{"compound": "gas-phase reaction Cd(OH)2 → Cd(OH) + OH", "method": "PBE0-D3(BJ)", "d_reactant(Cd-O), leaving ligand [angstrom]": 1.958, "total Wiberg-Mayer bond order to the leaving ligand": 0.52, "relaxed bond force constant k_relaxed for the bond that dissociates [N/m]": 301, "QTAIM charge of the leaving ligand in the reactant [e]": -0.58, "vertical electronic dissociation energy (unrelaxed fragments) [kJ/mol]": 342}